Computed values

When the fcc-Cu(111)/I4/mmm-Al4Ca(100) interface (listed from the bottom up, matched at 26:3 surface cells, strained by up to 2%, each crystal's close-packed rows turned from the last one's by 8°) is calculated with LAK + Landauer transport (remark: the same calculation in r2SCAN missed its lab check on sharp joins of pure metals; an idealized interface), the RA product is 2.58 fΩ m², the average probability that an electron coming from the lower Cu is reflected is 79.3 %, the average electron reflection probability on incidence from the upper Al4Ca is 40.2 % and the conductance per area from the Landauer formula is 0.2313 ×10¹⁵ S/m².

When the gas-phase DEA reaction SnOBr2 + e⁻ → SnBr2 + O⁻ is calculated with B2GP-PLYP-D3(BJ)//ωB97X-D3(BJ) (remark: not checked against measurements), the minimum energy thermochemically required for the reaction at 0 K is 1.00 eV.